Simulation summary

## indium gallium zinc oxide [P2/m, #10], Au substitutional on Ga (Au_Ga), Ga and Zn arranged in rows, -1 charge state, total spin 1/2, symmetry close to Cs
PBEsol on HSE06 geometries results
integrated spin density summed over all Au sites: 0.46 electrons
integrated spin density summed over all Ga sites: 0.01 electrons
integrated spin density summed over all In sites: 0.00 electrons
integrated spin density summed over all O sites: 0.53 electrons
integrated spin density summed over all Zn sites: 0.01 electrons

## rutile tin(IV) oxide [P4₂/mnm, #136], Au substitutional on Sn (Au_Sn), charge -1, S = 1, approximately D2h symmetry
PBEsol on HSE06 geometries results
remark: the ground state is unsure
integrated spin density summed over all Au sites: 0.89 electrons
integrated spin density summed over all O sites: 1.04 electrons
integrated spin density summed over all Sn sites: 0.07 electrons

## elemental silicon, complex of a Sn substitutional and an Au substitutional (Sn_Si–Au_Si), charge state 0, total spin 1/2, point group approx. Cs
DD-PBE0 on HSE06 geometries results
integrated spin density summed over all Au sites: 0.16 electrons
integrated spin density summed over all Si sites: 0.83 electrons
integrated spin density summed over all Sn sites: 0.01 electrons